First-principles data

orthorhombic AgAu13Cu8Pd2(112) surface [Cmm2] / DFT-r2SCAN / surface energy 1.1 J/m2
cubic K3TaTe4 [I-43m] / r²SCAN+rVV10 / formation energy -0.9 eV/atom
CaY2Rh2GeSi2 [Cmcm], (001) surface / DFT-r2SCAN / surface energy 1.1 J/m2
tetragonal AuCu(112) surface [I41/amd] / the study of adsorption in HSE06 (starting from r²SCAN's structures) / adsorption energy of O by HSE06 2.07 eV / adsorption energy of OH by HSE06 0.61 eV / adsorption energy of O less that of OH by HSE06 1.47 eV
orthorhombic ReW3Zr2(001) surface [Pmma] / DFT-r2SCAN / surface energy 3.3 J/m2
CuGaOS [P21/c] / DFT-HSE06 / magnetic moment 0.0 μB/atom
tetragonal Ag16Ge8Mg7Se32Sn [P-4] / HSEsol / magnetic moment 0.0 μB/atom
Ba2SiS3F2 [Pnma], (011) surface / r²SCAN+rVV10 / ionization potential 5.0 eV